{"formula": "Cu", "sg": "Fm-3m", "case": "interstitial Br, another low site, Br takes a site of Cu and pushes that atom out, Br next to 9 Cu, host Cu displaced off the lattice sites, 0.53 Å from the nearest ideal Cu site", "xc": "DFT (r2SCAN)", "ħω_min of the three Br normal modes (frozen host) [meV]": 17, "second-lowest of the three local vibrational mode energies of Br (host atoms fixed) [meV]": 18, "energy of the highest of the three local vibrational modes of Br in a frozen host lattice [meV]": 25}